## monoclinic CaSeO₄ [No. 14]
r2SCAN results
electron density of states mass: 0.62 m_e
effective density of conduction states at 300 K: 1.2e+19 per cm³
distance to the next conduction band: 0.98 eV
hole mass: 10 m_e
hole density of states mass: 10 m_e
effective density of valence states at 300 K: 8.5e+20 per cm³

## MnNi3Al4 [P4/mmm]
r2SCAN results
resistivity times mean free path along worst axis: 15.9 ×10⁻¹⁶ Ω m²

## Pd8In2Sn [C2/m]
r2SCAN results
theoretical band gap with spin-orbit coupling: 0.00 eV

## monoclinic Hf₂NiSi₂ [No. 12]
r2SCAN results
remark: metallic, and in good metals electrons carry most of the heat
bulk over shear modulus: 1.96
longitudinal sound speed: 5.40 km/s
transverse sound speed: 2.97 km/s
mean sound speed: 3.31 km/s
Debye temperature: 396 K
minimum lattice thermal conductivity: 1.0 W/(m K)

## KCeTeBr2 [Cmcm]
r²SCAN+rVV10 results
band centre from the valence band top (filled shells, Te 5s): -10.48 eV
electrons per atom (filled shells, Te 5p): 4.6
band centre from the valence band top (filled shells, Te 5p): -2.00 eV
electrons per atom (filled shells, Br 4p): 5.5
band centre from the valence band top (filled shells, Br 4p): -2.86 eV

## monoclinic BiCoO(PO₄) [No. 14]
r²SCAN+U results
electrons per atom (filled shells, Bi 6s): 1.8
band centre from the valence band top (filled shells, Bi 6s): -8.36 eV
electrons per atom (filled shells, Bi 6p): 1.3
band centre from the valence band top (filled shells, Bi 6p): -3.97 eV
electrons per atom (filled shells, Co 3d): 7.2
band centre from the valence band top (filled shells, Co 3d): -2.26 eV

## CoPd2Pt [P4mm]
r2SCAN results
net moment: 0.76 μB/atom

## tetragonal LiBiO₂ [No. 129]
r²SCAN+rVV10 shifted to the HSE06 gap results
refractive index at 589 nm (across c): 2.83
refractive index at 589 nm (along c): 2.27

## hexagonal Zn₂In [No. 194]
r2SCAN results
interband ε2 (3 eV): 6.3
interband ε2 (5 eV): 1.1

## Ti2MnRu [P4/mmm]
r2SCAN results
energy of formation: -0.47 eV/atom

## hexagonal ordered TiPdIn₀.₅Al₀.₅ [No. 187]
r2SCAN results
remark: metallic, and in good metals electrons carry most of the heat
bulk over shear modulus: 2.94
longitudinal sound speed: 5.11 km/s
transverse sound speed: 2.47 km/s
mean sound speed: 2.78 km/s
Debye temperature: 325 K
minimum lattice thermal conductivity: 0.87 W/(m K)

## MgNbRhIr [F-43m]
r2SCAN results
reflectance (450 nm): 52 %
reflectance (550 nm): 44 %
reflectance (633 nm): 52 %
reflectance (650 nm): 53 %